Calculated properties

RaGe2Br6 [P4/mmm] | HSE06 | calculated electronic band gap: 1.2 eV
MnF4 [P4_332, cubic] | r2SCAN+U | calculated electronic band gap: 2.6 eV
CuSi2AsP2 [Cc, monoclinic] | HSE06 | calculated electronic band gap: 1.0 eV
SnBrF [Pnma, orthorhombic] | HSE06 | calculated electronic band gap: 3.3 eV